When ScSbO4 [Cmmm] (-0.8% uniaxial strain along [010]) is calculated with r2SCAN, the computed lowest direct band-gap energy E_dir is 2.241 eV.